compound, space group, system, functional, remark, result
Zn2SSe (11-20) surface, R3m, d_slab = 4.0 Å, PET-OMat-S+D3(BJ) (machine-learned potential), -, surface energy 0.49 J/m²
wolframite InNbO4 (001) surface, -, d_slab = 5.1 Å, HSE03, -, calculated band gap 3.85 eV
Ga2SeS, P-3m1, "ultrathin sheet, 1-layer-thick film", PBEsol+D3(BJ), doubtful, ionization energy 6.20 eV
MnP-type VAs (001) surface, Pnma, d_slab = 9.4 Å, DFT (PBE), -, surface energy 1.68 J/m²
SnSb2Se2Te2, R3m, "lithium-for-tin substitution (Li_Sn), 1 of 4 replaced", r2SCAN+rVV10, -, lattice constant a 4.159 Å; lattice constant c 41.07 Å; mean distance from the doped site to its 3 nearest neighbours 2.557 Å; change in volume per atom -2.095 %
diamond cubic Si, Fd-3m, "(111) surface, 6.3 Å film, hydrogen-capped", DFT (PBE), -, electron affinity 3.50 eV
GaAlPSb, Cm, "neutral aluminum-on-gallium antisite defect (Al_Ga), -1.5% biaxial epitaxial strain on (10-10) (ordered-phase indexing), 36-atom simulation cell, elemental phases as reference", PBEsol+D3, doubtful: it includes the strain energy of another functional's geometry, formation energy -0.04 eV
RhAl3 (111) surface, Pm-3m, d_slab = 8.9 Å, DFT-LDA, -, density of states within about 0.2 eV of the Fermi level 0.392 states/eV per atom
Ge2Sc2Te5, P-3m1, "neutral tellurium interstitial (Te_i), 36-atom supercell", r2SCAN meta-GGA, doubtful, calculated widest gap near the Fermi level 0.264 eV
BaAsBr (010) surface, Cc, d_slab = 4.9 Å, DFT-LDA, "doubtful: the cells may differ in a second way, such as a distortion that only some of them made, so their differences needn't come from the stated change", work function 4.66 eV
CdSnSb2, R3m, "aluminum-for-tin substitution (Al_Sn), 1 of 7 replaced", DFT (PBEsol), -, density of states within about 0.4 eV of the Fermi level 0.239 states/eV per atom
tausonite (SrTiO3), -, "nickel-for-titanium substitution (Ni_Ti), 1 of 8 replaced", RPBE, doubtful: it includes the strain energy of another functional's geometry, substitution energy 8.34 eV
MgSnN2, P3m1, -, DFT (PBEsol), -, volume 14.0 Å³ per atom
Na2ReBr6, -, ultrathin sheet, DFT (PBE), -, calculated band gap 1.15 eV
TaNbAl6 (010) surface, C2/m, d_slab = 5.7 Å, MACE-MPA-0 (machine-learned potential), -, surface energy 2.05 J/m²
AuLiZn2, Fm-3m, "neutral gold-on-zinc antisite defect (Au_Zn), 32-atom supercell", PBE+D3(BJ), -, density of states within about 0.4 eV of the Fermi level 0.263 states/eV per atom
CrGeTe2, Pnnm, "(100) surface, 10.2 Å film", DFT (PBE), -, work function 4.51 eV
MnFeP2Te6, R3, -, rVV10, doubtful, volume 26.0 Å³ per atom
PdNiGe2 (100) surface, Pmn2_1, d_slab = 7.1 Å, MS2, -, work function 4.60 eV
Mo2S2SeTe, P3m1, "P substituting for Te, 1 in 4", DFT-LDA, doubtful, net spin moment of the cell 0.000 μB; largest spin moment on one atom 0.000 μB
SnGe6C, P3m1, "neutral vacancy on the germanium sublattice (V_Ge) (site 6 of 6), 32-atom supercell", DFT (PBEsol), -, mean outward shift of the defect site's first shell of neighbours -0.198 Å; largest shift of a host atom 0.564 Å
MgGeCS, Pmm2, "neutral vacancy on the germanium sublattice (V_Ge), 32-atom supercell", DFT (PBEsol), "doubtful: the moment doesn't fit the electron count, so bands are partly filled on this k-mesh", net spin moment of the cell 1.708 μB; largest spin moment on one atom 0.341 μB
HgZn3S4 (010) surface, Cm, d_slab = 5.8 Å, SevenNet-0 (machine-learned potential), -, surface energy 0.31 J/m²
YSc5N6 (100) surface, C2/m, d_slab = 14.3 Å, DFT (PBE), doubtful: it includes the strain energy of another functional's geometry, surface energy 2.94 J/m²